Calculated properties

MACE-MPA-0 (machine-learned potential) run on CuAu-type copper indium sulfide, substitutional Pt impurity at the Cu site, 1-in-8 replacement finished: substitution energy E_sub = 1.06 eV
SevenNet-0 (machine-learned potential) run on SrPt2CuGa in #119 finished: bulk elastic modulus = 95 GPa
MACE-MPA-0 (machine-learned potential) run on Sn2TiO4 in #135, substitutional Hf impurity at the Sn site, 1-in-8 replacement finished: substitution energy E_sub = -2.75 eV
DFT (PBEsol) run on Bi2Te2Se in #11, (010) face, 10.8-Å-thick slab (remark: doubtful: the cell's symmetry or starting geometry may have kept it from a lower structure) finished: surface energy σ = 0.32 J/m²